DFT results

## beta-platinum diiodide, (001) facet, 6.8 Å film
HSE06@PBE results
ionization potential: 6.11 eV

## K2Sn2CTe (P3m1), (11-20) surface, 5.7 Å film
GGA-PBEsol results
mean distance to the nearest neighbour: 2.631 Å
distance between the film's outermost nuclei: 6.083 Å
shortest distance between two atoms: 2.111 Å

## rock-salt cadmium(II) oxide, (001) facet, 14.1 Å film
r2SCAN+D3(BJ) results
remark: doubtful: it includes the strain energy of another functional's geometry
surface energy: 0.99 J/m²
experiment: CdO (Fm-3m): mean surface energy = 0.5 J/m² (rough surface enthalpy from heat of dissolution of powder, heat of solution calorimetry)

## AlSc2N3 (I4/mmm), (001) surface, 13.1 Å film
GGA-PBE results
electron affinity: 2.92 eV

## TiPtSi2 (Pmn2_1, orthorhombic)
GGA-PBEsol results
density of states within about 0.2 eV of the Fermi level: 0.429 states/eV per atom

## marcasite-type RuAs2 (Pnnm), neutral As vacancy, 24-atom cell, Ru-rich
GGA-PBE results
remark: doubtful: it includes the strain energy of another functional's geometry
defect formation energy: 2.57 eV

## Ge5SiN8 (R-3m), neutral Ge vacancy (6-fold site), 28-atom cell
LDA results
remark: doubtful: the moment doesn't fit the electron count, so bands are partly filled on this k-mesh
net spin moment of the cell: 0.872 μB
largest spin moment on one atom: 0.164 μB

## ordered CdCl1.5Br0.5 (P3m1, trigonal), Se substitutional on Br, 1 in 4
r2SCANh+D4 results
calculated widest gap near the Fermi level: 2.697 eV
calculated gap between filled and empty levels: 0.000 eV

## HfPtSi (F-43m), (110) surface, 8.6 Å film
PW91 results
electron affinity: 3.65 eV

## Sc2O3 (R-3c), (0001) surface, 7.2 Å film
GGA-PBEsol results
calculated smallest direct gap: 4.840 eV
experiment: bulk Sc2O3 (Ia-3): band gap = 6.0 eV (approximate)

## CeZrO2S2 (R3m, rhombohedral), nanosheet, 1 layer
LDA results
energy of formation: -2.68 eV per atom

## PbSb2Te4 (R-3m, rhombohedral), nanosheet, 2 layers
LDA results
ionization potential: 5.04 eV

## Sn2GeSTe2 (P3m1)
MACE-MPA-0 (machine-learned potential) results
bulk modulus: 25 GPa

## Co2PdNi2 (I4mm, tetragonal), (110) facet, 3.5 Å film
vdW-DF-cx results
density of states within about 0.2 eV of the Fermi level: 1.245 states/eV per atom
spin polarisation near the Fermi level: -76.83 %
largest spin moment on one atom: 1.880 μB

## Cd3S2Se (P3m1, trigonal), (11-20) facet, 6.4 Å film
HSE06@PBE results
calculated band gap: 2.46 eV

## TaAsCl (R3m, rhombohedral), nanosheet, 3 layers
PBE+D3(BJ) results
mean distance to the nearest neighbour: 2.586 Å
height between the outermost atoms: 17.76 Å
mean spacing of the layers: 6.961 Å

## NbMo2 (P-3m1), (10-10) surface, 11.6 Å film
r²SCAN results
work function: 3.96 eV

## lead dibromide (PbBr2) (Pnma, orthorhombic), nanosheet, 2 layers
HSE06@PBE results
ionization potential: 7.51 eV

## MgCdZnO3 (P1), Br substituting for O (next to 1 Cd and 3 Mg), 1 in 12
GGA-PBEsol results
lattice constant a: 3.425 Å
lattice constant b: 5.497 Å
lattice constant c: 9.209 Å
mean distance from the doped site to its 4 nearest neighbours: 2.594 Å
change in volume per atom: 7.196 %

## ordered Ge1.5Si1.5N4 (R3, rhombohedral), neutral N vacancy (next to 2 Ge and 1 Si), 28-atom cell, from the pure elements
LDA results
remark: doubtful: it includes the strain energy of another functional's geometry
defect formation energy: 4.02 eV

## ordered Ge0.5Sn0.5C (R3m, rhombohedral)
GGA-PBE results
volume: 14.8 Å³ per atom

## CoNiCu (P3m1, trigonal)
GGA-PBEsol results
volume: 10.7 Å³ per atom

## aluminium monoselenide (AlSe) (C2/m, monoclinic), nanosheet, 4 layers
r²SCAN results
electron affinity: 3.47 eV

## Hf2ZrSTeSe4 (Cm, monoclinic)
optB88-vdW results
remark: doubtful: it includes the strain energy of another functional's geometry
energy of mixing from Hf2ZrSSe5 and Hf2ZrSTe5 in the Cm structure: 0.965 meV/atom

## silver tantalate (AgTaO3) (R-3c, rhombohedral)
GGA-PBE results
lattice constant a: 5.565 Å
lattice constant c: 13.93 Å

## ordered Ta0.5Nb0.5C (R-3m, rhombohedral)
WC results
density of states within about 0.2 eV of the Fermi level: 0.338 states/eV per atom
mean Fermi velocity: 7.461 10⁵ m/s

## HfTiV2O8 (Pm)
HSEsol results
largest spin moment on one atom: 1.052 μB

## NaSnP (P6_3mc, hexagonal), Al substitutional on Sn, 1 in 8
GGA-PBE results
substitution energy: 0.20 eV

## CoNi2Cu3 (Pmmm, orthorhombic), (110) facet, 8.2 Å film
GGA-PBEsol results
work function: 5.00 eV

## Co2CrSi (Fm-3m, cubic), neutral Cr antisite on the Co site, 32-atom cell
rSCAN results
remark: doubtful
density of states within about 0.4 eV of the Fermi level: 0.423 states/eV per atom
spin polarisation near the Fermi level: 98.74 %
net spin moment of the cell: 29 μB
largest spin moment on one atom: 2.042 μB

## SnIn (C2/m, monoclinic), (010) facet, 11.8 Å film
PET-OMAD-S (machine-learned potential) results
surface energy: 0.46 J/m²

## B2 IrAl, (110) facet, 12.7 Å film
GGA-PBE results
density of states within about 0.2 eV of the Fermi level: 0.279 states/eV per atom